Calculated properties

At the DFT-PBEsol level, Sc₂AgAsSe₂ (No. 119) shows a mh* (harmonic average over directions) of 0.859 m0, a G_VRH of 6.52 GPa, an aggregate Young's modulus Y (VRH) of 18.82 GPa, an elastic stiffness constant C11 of 73.68 GPa and an elastic stiffness constant C12 of 52.59 GPa.
According to hybrid DFT (HSE06), PbMnSr₂Te₄ (No. 10) has a mh* (harmonic average over directions) of 0.618 m0 and a maximum local spin moment of 4.764 μB.
According to r2SCAN+D3(BJ), Ba3Sr5Si16 (Pm) has a mh* (harmonic average over directions) of 0.484 m0.
At the DFT (r2SCAN) level, AlGa₂AsSe₂S (No. 8) shows a mh* (harmonic average over directions) of 0.630 m0, a maximum phonon frequency at Γ (simulation cell) of 496.4 cm^-1 and a mixing energy relative to Ga₂AlAsSe₃ and Ga₂AlAsS₃ in the Cm structure of -8.032 meV per atom.
According to DFT (r2SCAN), Ga₄InAs₅ (No. 119) has a mh* (harmonic average over directions) of 0.099 m0.
At the DFT (r2SCAN) level, In₃Na₂Cl₅ (No. 12) shows a mh* (harmonic average over directions) of 0.775 m0 and a maximum phonon frequency at Γ (simulation cell) of 208.2 cm^-1.
At the DFT (r2SCAN) level, CoAuS₂ (No. 166) shows a mh* (harmonic average over directions) of 0.790 m0 and a maximum phonon frequency at Γ (simulation cell) of 438.6 cm^-1.
At the DFT (r2SCAN) level, In₄ZnCdO₈ (No. 160) (remark: doubtful) shows a mh* (harmonic average over directions) of 1.496 m0.
At the r2SCAN+D3(BJ)-ATM level, Ca₂BeO₃ (No. 44) shows a mh* (harmonic average over directions) of 5.176 m0.
At the DFT (r2SCAN) level, Al₂GaIn₃As₆ (No. 115) shows a mh* (harmonic average over directions) of 0.137 m0.
According to mTASK, BaCaOS (P63mc) (remark: doubtful) has a mh* (harmonic average over directions) of 4.283 m0.
At the DFT (LDA) level, NaClF6 (R-3) (remark: doubtful: it relaxed to a cell whose proportions differ from the given one's by over 8%) shows a mh* (harmonic average over directions) of 1.814 m0, a G_VRH of 14.49 GPa, an aggregate Young's modulus Y (VRH) of 38.66 GPa, an elastic stiffness constant C11 of 51.28 GPa, an elastic stiffness constant C12 of 28.27 GPa and an elastic stiffness constant C13 of 28.42 GPa.
At the DFT (r2SCAN) level, Cu₂GeO₂ (No. 15) (remark: doubtful) shows a mh* (harmonic average over directions) of 1.380 m0.
According to BEEF-vdW, GaAlWO6 (P-31c) has a mh* (harmonic average over directions) of 1.558 m0, a G_VRH of 86.30 GPa, an aggregate Young's modulus Y (VRH) of 222.8 GPa, an elastic stiffness constant C11 of 351.6 GPa and an elastic stiffness constant C12 of 135.7 GPa.
At the DFT-PBEsol level, Mg₂CaSe₂S (No. 44) shows a mh* (harmonic average over directions) of 0.421 m0, a G_VRH of 38.55 GPa, an aggregate Young's modulus Y (VRH) of 95.89 GPa, a maximum phonon frequency at Γ (simulation cell) of 265.5 cm^-1, a mixing energy relative to CaMg₂S₃ and CaMg₂Se₃ in the Immm structure of 8.918 meV per atom and a VRH Poisson's ratio of 0.243.
At the DFT (r2SCAN) level, Al₇GaSb₈ (No. 156) shows a mh* (harmonic average over directions) of 0.211 m0.
At the mBEEF level, HfGe₅N₈ (No. 216) (remark: doubtful) shows a mh* (harmonic average over directions) of 0.816 m0.
At the DFT (r2SCAN) level, SrRbCsSe₂O₈ (No. 160) (remark: doubtful) shows a mh* (harmonic average over directions) of 8.248 m0.
At the DFT-PBEsol level, HgSnS₂ (No. 160) shows a mh* (harmonic average over directions) of 0.678 m0, a G_VRH of 12.81 GPa, an aggregate Young's modulus Y (VRH) of 34.92 GPa, a VRH Poisson's ratio of 0.363 and a longitudinal sound speed in the polycrystalline material of 3.085 km/s.
According to DFT-PBEsol, Mg₂Ca₂AsSe₂Cl (No. 44) has a mh* (harmonic average over directions) of 0.563 m0, a G_VRH of 30.04 GPa, an aggregate Young's modulus Y (VRH) of 74.48 GPa, a maximum phonon frequency at Γ (simulation cell) of 274.4 cm^-1, a mixing energy relative to Ca₄AsSe₂Cl and Mg₄AsSe₂Cl in the I4/mmm structure of 30.21 meV per atom and a VRH Poisson's ratio of 0.239.
At the DFT (r2SCAN) level, ZnNiO2 (Pmmm) (remark: doubtful) shows a mh* (harmonic average over directions) of 1.050 m0.
According to PBEsol+SOC, MgSiPSb (No. 9) has a mh* (harmonic average over directions) of 0.245 m0.
At the DFT-PBEsol level, ZnAgPO₄ (No. 82) (remark: doubtful) shows a mh* (harmonic average over directions) of 1.873 m0.
According to DFT-PBEsol, Cu2HfSe3 (P21/m) (remark: doubtful: the gap is so narrow that the bands may be inverted) has a mh* (harmonic average over directions) of 0.319 m0.
At the DFT (r2SCAN) level, K4SiCN4 (C2/m) (remark: doubtful) shows a mh* (harmonic average over directions) of 3.839 m0.
According to rVV10, Al₂Sc₃YN₆ (No. 10) has a mh* (harmonic average over directions) of 0.326 m0.
According to mTASK, Al₄Ga₃Sb₇ (No. 119) has a mh* (harmonic average over directions) of 0.171 m0.
At the DFT (r2SCAN) level, CdSrS₂O₈ (No. 164) (remark: doubtful) shows a mh* (harmonic average over directions) of 2.686 m0.
At the DFT (r2SCAN) level, Y4Se3SCl4 (Fmm2) (remark: doubtful) shows a mh* (harmonic average over directions) of 0.794 m0.
At the DFT-PBEsol level, ZnHgCd₂S₄ (No. 8) shows a mh* (harmonic average over directions) of 0.239 m0, a G_VRH of 19.97 GPa, an aggregate Young's modulus Y (VRH) of 54.29 GPa, a VRH Poisson's ratio of 0.359 and a longitudinal sound speed in the polycrystalline material of 4.068 km/s.
At the DFT (r2SCAN) level, AlNi₂Zr₂Sb (No. 122) (remark: doubtful) shows a mh* (harmonic average over directions) of 0.789 m0.
At the DFT (r2SCAN) level, Mg3ZnSe4 (R-3m) shows a mh* (harmonic average over directions) of 0.611 m0.